r2SCAN+rVV10 predicts that CsRbWSe$_4$ (P2$_1$/m) has an average Bader charge of Cs of 0.82 e, an average Bader charge of Rb of 0.81 e, an average Bader charge of W of 1.47 e and an average Bader charge of Se of -0.78 e.